Simulation summary

We ran r²SCAN+rVV10 on tetragonal CuGa2AsTe2 in I-4m2, #119 and found that its E_f is -0.34 eV/atom.
When Ba2Au3SnGe4 in P-4m2 is calculated with r2SCAN, the CIELAB lightness L* is 79, the CIE a* is -1, the b* value is 6 and the C* is 6.
We ran r2SCAN on tetragonal TaRu3Ga2 in P4/mmm, #123 and found that its 4p orbital population per Ga atom (occupied states) is 2.1 and its band center ε_4p − E_F of occupied Ga states is -4.01 eV.
We ran r²SCAN+U+rVV10 on C2H12Fe2N2O10P2 in P21/c and found that its first-order pressure coefficient of the electronic gap is 5.8 meV/GPa, its computed change in band gap per unit volumetric strain is -0.33 eV, its computed derivative of the smallest direct gap with respect to ln V is -0.40 eV, its slope of ln(magnetic moment) vs. ln(volume) is 0.04 and its bulk modulus B is 57.0 GPa.
When LaRuO4F in C2/m is calculated with r2SCAN, the ΔE to next VB (same spin) is 0.09 eV.
When Zr6Zn23Si in Fm-3m is calculated with r2SCAN, the Zr 4d projected DOS at the Fermi level (states/eV per Zr atom) is 0.64, the Zn 3d projected DOS at the Fermi level (states/eV per Zn atom) is 0.008 and the Si 3p projected DOS at the Fermi level (states/eV per Si atom) is 0.036.
When NaAg3F6 in Amm2 is calculated with r²SCAN shifted to the HSE06 gap, the long-wavelength limit of the optical refractive index n_∞ is 2.94, the electronic contribution to the dielectric constant is 8.67, the Δn (long-wavelength limit) is 1.791, the birefringence at a wavelength of 589 nm is 0.277, the direct absorption edge (α = 1 μm⁻¹) is 0.77 eV and the computed E_onset − E_g is 0.23 eV.
We ran r2SCAN on SrPd8Cu4 in I4/mmm and found that its average volume per atom is 15.2 Å^3/atom.